Calculated properties

## Al on the Si sublattice at the Σ5 (210)[001] symmetric tilt GB of NiSi₂ with the fluorite structure, most open Si substitutional site, solute coverage 1/1.30 nm⁻²
r2SCAN results
remark: not checked against measurements
segregation energy relative to a substitutional site in bulk NiSi₂ (negative = favorable segregation): 0.69 eV